Computed values

When the (10-10) surface of CeRhPb (space group P-62m) (13.1 Å film) is calculated with DFT-PBEsol, the net spin moment is 0.09 Bohr magnetons per atom.